Within DFT (r2SCAN), interstitial Fe in monoclinic ZrO2 in P21/c (charge +3, 3 unpaired electrons) is found to have an on-site force constant of Fe along the softest direction of 9.7 eV/Å², a Fe self-force constant in the principal direction of intermediate stiffness of 35.3 eV/Å² and an on-site force constant of Fe along the stiffest direction of 37.8 eV/Å².

Within DFT-PBEsol, Fe_i in ZnO (zinc oxide) (charge state +3, 5 unpaired electrons) is found to have an on-site force constant of Fe along the softest direction of 11.7 eV/Å², a Fe self-force constant in the principal direction of intermediate stiffness of 15.4 eV/Å² and an on-site force constant of Fe along the stiffest direction of 26.2 eV/Å².

Within hybrid DFT (HSE06), Fe_Si in zinc-blende GeSi in F-43m (ordered configuration, -2 charge state, 4 unpaired spins) (remark: its small supercell probably lowers the symmetry) is found to have an on-site force constant of Fe along the softest direction of 10.0 eV/Å², a Fe self-force constant in the principal direction of intermediate stiffness of 10.2 eV/Å² and an on-site force constant of Fe along the stiffest direction of 11.0 eV/Å².